Simulation summary

Ni2InSi (P63/mmc) was studied in r²SCAN, where its 3p orbital population per Si atom (occupied states) equals 2.9 and its centroid of the occupied Si 3p PDOS (EF = 0) equals -4.69 eV.
Ga4GeS7 (No. 7) was studied in r²SCAN, where its me* equals 0.43 m0.